Calculated properties

Calculations on YRhBi2 [No. 139] with r²SCAN+rVV10 yield a minimum rhodium–bismuth bond distance d_min of 2.75 Å, a minimum yttrium–rhodium bond distance d_min of 3.12 Å and a shortest Bi–Bi distance of 3.21 Å.
Calculations on CuPdS2 [No. 53] with r²SCAN yield a minimum copper–sulfur bond distance d_min of 2.29 Å and a minimum palladium–sulfur bond distance d_min of 2.33 Å.
With r²SCAN+rVV10, we obtain for Bi2CrSe4Cl [No. 12] a minimum chromium–selenium bond distance d_min of 2.56 Å, a minimum bismuth–selenium bond distance d_min of 2.77 Å and a minimum bismuth–chlorine bond distance d_min of 3.12 Å.
Calculations on CaMnZnH6 [No. 194] with r²SCAN yield a minimum manganese–hydrogen bond distance d_min of 1.62 Å, a minimum zinc–hydrogen bond distance d_min of 1.82 Å and a minimum calcium–hydrogen bond distance d_min of 2.49 Å.